Calculated properties

## clean GaN(10-10) surface, etch step F2(g) → 2 F (each on 1 Ga) (F2 breaking its F-F bond), 0.99 nm² surface cell
HSE06-D3(BJ)//r2SCAN+rVV10 results
theoretical band gap of the thin slab before the reaction step, including surface states: 2.82 eV
energy of the highest occupied state of the initial slab, referenced to vacuum: -6.32 eV
pre-reaction lowest unoccupied energy level of the slab with respect to vacuum: -3.50 eV
theoretical thin-slab energy gap with the products still on the surface, taking surface states into account: 1.78 eV

## neutral Ge–Si bond hydrolysis in Ge(OH)F2–SiH3 (SiGe cluster model) in water, associative mechanism, in pure water, 3 extra water molecules treated explicitly
ωB97M-V/SMD//B3LYP-D4 results
remark: this method missed its lab check
G(reactant complex) − G(separated reactants) at 25 °C: 12.1 kJ/mol
free energy of TS1 (Ge–O formation with H transfer) relative to the isolated reactants at 25 °C: 48.6 kJ/mol
ΔG of the adduct intermediate with respect to the separate reactants at 25 °C: 25.0 kJ/mol
free-energy change from the separated reactants to the second transition state (Ge–Si bond scission accompanied by hydrogen transfer) at 25 °C: 194.6 kJ/mol
ΔG(separated reactants → product complex) at 25 °C: 5.6 kJ/mol

## rutile TiO2, Hg substituting for Ti (Hg_Ti), total spin moment of 0 μB in the 0 charge state and 1 μB in the -1 charge state, with a metastable structure in the 0 charge state
DFT-HSE06 results
remark: one charge is never the lowest (negative U); depends on the cell's size; such energies were too low in their lab check
vertical photoluminescence energy for electron capture at charge 0: 1.57 eV

## alpha-Al2O3, Ru substituting for Al (Ru_Al), charge +2, spin 3/2, about C3 symmetry, nucleus: Al with 6 O at 1.82 to 2.05 Å, 3.6 Å from the atom with the most spin, mean of 3 alike
r2SCAN on HSE06 geometries results
²⁷Al quadrupolar coupling constant: 3.85 MHz
spin density integrated over the atom's Voronoi cell: 0.004 electrons

## aqueous reaction Si(NH2)2(OH)-NHSiH3 + OH⁻ (Si–N scission, SiN_x cluster model), extra explicit waters: 2, etchant: 1 M, mechanism: associative
DLPNO-CCSD(T)/CBS//B3LYP-D4 plus ωB97M-V/SMD solvation results
remark: this method missed its lab check; ωB97M-V's Si-N barriers are far below those from measured etch rates
largest free energy barrier at 25 °C measured from the reactants or any preceding minimum: 66.4 kJ/mol
log10 of the per-bond transition state theory rate in s⁻¹ at 25 °C in 1 M etchant: 1.2

## polar orthorhombic (Pca21) HfO2 with Gd on 12.5% of the cation sites and F on 6.25% of the anion sites, no applied stress, Hf28Gd4O60F4 quasirandom supercell (one configuration), homogeneous reversal via polar-spacer layer interchange
r2SCAN+rVV10 results
remark: this method missed its lab check; another path to the same state is lower; real films switch at far lower fields
intrinsic coercive field from the maximum slope of the switching path, forward: 19.8 MV/cm
intrinsic coercive field for backward switching, from the steepest slope of the energy path: 9.1 MV/cm

## the reaction CHCHCHCHCCH* → CHCHCCHCCH* + H* on Ir(100)
harmonic transition-state theory on rev-vdW-DF2 results
remark: this method missed its lab check on barriers
log10 of the forward rate constant in s⁻¹ at 200 °C: 7.7
log10 of the forward rate constant in s⁻¹ at 300 °C: 8.7
log10 of the forward rate constant in s⁻¹ at 400 °C: 9.4
log10 of the reverse rate constant in s⁻¹ at 300 °C, per site at unit coverages: 6.1

## CuAl2 in #140, Co randomly substituted for Cu, Cu-site fraction 36%, overall site fraction 11.9/100
DFT-PBEsol results
typical Co–Co nearest-neighbor distance: 3.61 Å
typical separation of Co from its nearest Cu neighbour: 2.40 Å
typical separation of Co from its nearest Al neighbour: 2.44 Å
typical Cu–Cu nearest-neighbor distance: 2.36 Å
typical separation of Cu from its nearest Al neighbour: 2.51 Å
typical Al–Al nearest-neighbor distance: 2.72 Å